DFT-r2SCAN predicts that an O atom (bonded to 1 In, 1 Ga and 1 Zn; 1.87 Å from the defect) at interstitial H (charge -1; as a hydroxyl; nearest metals Ga at 2.4 Å, In at 2.6 Å, Ga at 2.7 Å, Zn at 2.8 Å and In at 3.3 Å) in amorphous-phase InGaZnO4 (remark: not checked against measurements; a learned potential made the glass; it may ionize in a larger cell; metals trap two of the electrons, and in HSE06 such forms are almost never as stable as charge +1; without the cell's charged background, about 0.2 eV higher per unit of positive charge; with the core hole its sign may differ) has an initial-state O 1s core-level binding energy shift relative to the O average in the defect-free film of 0.15 eV and an O 1s binding energy shift in the initial-state approximation, relative to the same atom without the defect of 0.27 eV.